First-principles data

DFT-HSE06 run on (0001) GaN capped with Al2O3, Ga atom (bonded to 2 N at 1.92 to 1.95 Å and 2 O at 1.93 to 1.97 Å; 1.8 Å from the defect's centre; 0.9 Å into the GaN from the interface at the Ga face (0001) of GaN) at an N vacancy (charge +3; 1.5 Å into the GaN from the interface at the Ga face (0001) of GaN) in a stack (remark: one small model of the interface; the glass has partly ordered; includes a wider rearrangement of the stack; atoms move off their sites) finished: gallium partial atomic charge (IAO scheme, ground state) = 1.00 e
DFT-HSE06 run on amorphous Al2O3 film on amorphous InGaZnO4, Ga atom (bonded to 3 O at 1.77 to 1.80 Å and 1 S at 2.28 Å; bonded to the added S; 1.0 Å into the amorphous InGaZnO4 from the interface) at an O vacancy with added S (charge +2; 1.6 Å into the amorphous InGaZnO4 from the interface) in a stack (remark: one small model of the interface) finished: gallium partial atomic charge (IAO scheme, ground state) = 1.03 e